Computed values

formula, symmetry, theory, result
C16H14N2O4S, P-1, r2SCAN+rVV10, ΔE(VB1–VB2) 0.00 eV
Ni2Fe3V(PO4)6, R3, DFT-HSE06, maximum absolute local magnetic moment on Fe (atomic-sphere integration) 4.05 μB; maximum absolute local magnetic moment on Ni (atomic-sphere integration) 1.78 μB
Sc₄SbTeSe₂, P2/m, DFT-r2SCAN, Sc-3d N(EF) per eV per Sc atom 0.92; Sb-5s N(EF) per eV per Sb atom 0.005; Sb-5p N(EF) per eV per Sb atom 0.087; Te-5s N(EF) per eV per Te atom 0.004; Te-5p N(EF) per eV per Te atom 0.077; Se-4p N(EF) per eV per Se atom 0.040
Sc₆AsSe₃, P2₁/m, DFT-r2SCAN, occupation n_3d per Sc atom 2.0; centre of gravity of the occupied Sc 3d states with respect to the Fermi energy -2.08 eV; occupation n_4s per As atom 1.6; centre of gravity of the occupied As 4s states with respect to the Fermi energy -11.57 eV; occupation n_4p per As atom 4.0; centre of gravity of the occupied As 4p states with respect to the Fermi energy -3.52 eV
Nb₄Mg₂K₂O₁₃, C2/m, DFT-r2SCAN, volume 13.8 Å³ per atom
CuCa₅O₆, C2/m, DFT-HSE06, theoretical VBM–CBM gap 3.01 eV
AuFe₃O, Cmcm, DFT-r2SCAN, elastic tensor component C44 36.2 GPa; elastic tensor component C55 43.2 GPa; elastic tensor component C66 68.0 GPa
MnTlRbSe₂, C2/m, r2SCAN+rVV10, net spin moment 0.00 μB per atom
Ti₂Sr₂O₅, Cmmm, r2SCAN+U, electric field gradient Vzz at Sr 1.32 ×10²¹ V/m²; EFG asymmetry parameter η at the Sr site 0.55; magnitude of e²qQ/h at the Sr site 9.70 MHz; maximum strontium nuclear quadrupole resonance (NQR) frequency 1.58 MHz; electric field gradient Vzz at Ti 3.05 ×10²¹ V/m²; EFG asymmetry parameter η at the Ti site 0.91
Hg2PdNpO6, C2/m, r2SCAN+U, occupation n_5f per Np atom 3.6; occupied Np 5f band centre relative to the VBM -2.08 eV; occupation n_2p per O atom 4.7; occupied O 2p band centre relative to the VBM -3.17 eV
CsLuMgSe3, Cmcm, r2SCAN+rVV10, occupation n_5p per Cs atom 6.0; occupied Cs 5p band centre relative to the VBM -7.81 eV; occupation n_5d per Lu atom 1.9; occupation n_4f per Lu atom 14; occupied Lu 4f band centre relative to the VBM -4.13 eV; occupation n_4p per Se atom 5.0
NpLa₂Cs₃Te₆, C2/m, r2SCAN+rVV10, volume 42.3 Å³ per atom
CaGe₂O₅, P1̄, r2SCAN shifted to the HSE06 gap, long-wavelength index of refraction 1.82; electronic part of the relative permittivity (εel) 3.33; 589 nm refractive index 1.85; birefringence in the long-wavelength limit 0.043; birefringence at a wavelength of 589 nm 0.045; νd 50
Zn₃CuCa₄, Pmm2, DFT-r2SCAN, spectral reflectance R(λ) at 450 nm 62 %; spectral reflectance R(λ) at 550 nm 69 %; spectral reflectance R(λ) at 633 nm 73 %; spectral reflectance R(λ) at 650 nm 75 %
HgLi₂Rb₃F₈, P3̄m1, DFT-r2SCAN, occupation n_4p per Rb atom 6.0; centre of gravity of the occupied Rb 4p states with respect to the Fermi energy -7.72 eV; occupation n_5d per Hg atom 9.7; centre of gravity of the occupied Hg 5d states with respect to the Fermi energy -4.67 eV; occupation n_2p per F atom 5.7; centre of gravity of the occupied F 2p states with respect to the Fermi energy -1.74 eV
Cs₂GeI₂Br₄, I4/mmm, r2SCAN+rVV10, electric field gradient Vzz at Cs 1.05 ×10²¹ V/m²; EFG asymmetry parameter η at the Cs site 0.00; magnitude of e²qQ/h at the Cs site 0.087 MHz; maximum cesium nuclear quadrupole resonance (NQR) frequency 0.019 MHz; electric field gradient Vzz at Ge -1.71 ×10²¹ V/m²; EFG asymmetry parameter η at the Ge site 0.00